Computed values

| Crystal | Case | Functional | Remark | Result |
|---|---|---|---|---|
| 3C-SiC(001) (2×1), H-covered apart from the site | reaction SiH2Cl2(g) → SiHCl2* + H* (dissociative adsorption) at the two atoms of one dimer (bare Si and bare Si), periodic surface cell, 1.52 nm² | r²SCAN+rVV10 | - | r(Si-Si), bond formed, in the product geometry 2.38 Å; H-Si bond length of the newly formed bond in the product 1.48 Å |
| initially bare Cu(111), then modified (added O: 6.1 per nm²) | recoil ejection of CuO from the surface, kick along the outward normal to the group CuO as a whole with ligands that it shared with its neighbours, which has 9 Cu-Cu and 2 O-Cu bonds to the surface and whose Cu lies 1.13 Å below the highest atom, 0.66 nm² cell at 0 K, one trajectory after a recoil of 7.654 eV | r²SCAN molecular dynamics | - | potential energy gain after 125.3 fs 5.60 eV; potential energy gain after 165.8 fs 6.16 eV |
| amorphous In-Ga mixed oxide with a molar In-to-Ga ratio of 1:2 | Ga atom (bonded to 4 O; 3.34 Å from the defect) at an O vacancy holding one H (charge -1; as H on metal; the missing O was bonded to 1 In and 3 Ga; nearest metals Ga at 1.4 Å, Ga at 2.0 Å, Ga at 2.3 Å, In at 3.1 Å and Ga at 3.3 Å) | HSE06 on r²SCAN geometries | such values missed their lab check; a learned potential made the glass; metals trap two of the electrons, and in HSE06 such forms are almost never as stable as charge +1 | C_Q (e²qQ/h) of ⁷¹Ga 21.9 MHz |
| outward diffusion of H at the Si-terminated hexagonal MoSi2(10-11) surface | 1.4 H atoms/nm², from its most stable site 2.15 to 4.3 Å deep to that up to 2.15 Å deep | r²SCAN+rVV10 on rescaled rev-vdW-DF2 geometries | not checked against measurements; not the effective barrier, as the route passes a lower minimum that would trap the atom | saddle-point energy relative to the initial site, ZPE not included 0.13 eV |
| OH-covered monoclinic HfO2(-111) (2.3 terminal OH nm⁻², 2.3 bridging OH nm⁻²) | band of the bend of CH bonded to two C and Ru (mixed with the C-C stretch of CH bonded to two C and Ru; the 2nd highest in wavenumber of 4 such; 2 modes per cell) at the reacting site after the step O-H* + Ru(EtCp)(dmpd) → O-Ru(EtCp)* + Hdmpd (dmpd = 2,4-dimethylpentadienyl), supercell cross-section 1.3 nm² | GGA-PBEsol | not checked against measurements; the product may have lower forms | absolute IR intensity A per cell (E-field perpendicular to the surface) 0.1 km/mol |
| beta-Si3N4 | Hf at the Si position, q = -2, without phonon-carrier scattering, orientational average | r²SCAN + T-matrix and Boltzmann transport | this method missed its lab check on dopants that give free carriers; the defect's scattering is probably a little low; this method makes the pure crystal's conductivity far too high | κ_ph (T = 300 K, n_def = 1 × 10¹⁷ cm⁻³) 203 W/mK; κ_ph (T = 300 K, n_def = 1 × 10¹⁸ cm⁻³) 187 W/mK; lattice heat conductivity for 1 × 10¹⁹ defects per cubic centimeter at 300 K 125 W/mK; lattice thermal conductivity at 300 K for a defect concentration of 1 × 10²⁰ cm⁻³ 47.9 W/mK |
| zircon-type ZrSiO4 | P at the Si position, overall spin moment 0 μB when the defect charge is +1, 1 μB when it is 0 | DD-r²SCAN | one charge is never the lowest (negative U) | ΔQ (+1/0) 1.35 amu^½ Å; maximum ionic displacement between the +1 and 0 charge states 0.09 Å |
| Si | Co interstitial defect, charge 0, spin 1/2, about D3d symmetry, nucleus: Co with 6 Si at 2.33 Å, part of the defect and with the most spin | PBEsol on HSE06 geometries | transition-metal guests' couplings missed their lab check; not HSE06's ground state; another electronic state than HSE06's; not a gapped ground state in this method; the orbital term is left out, and may be large | ⁵⁹Co Fermi contact coupling constant -70.7 MHz; anisotropic ⁵⁹Co hyperfine parameter b (A∥ = a + 2b) -17.4 MHz |